DFT results

| Formula | Theory | Nearest-neighbour C_ads–Rh_surf distance [Å] | Nearest-neighbour H_ads–Rh_surf distance [Å] | d(C–H) in the adsorbate [Å] | C–C bond length in the adsorbate [Å] |
|---|---|---|---|---|---|
| CH3CH2CH2/Rh(111) | rev-vdW-DF2 | 2.12 | 1.89 | 1.16 | 1.52 |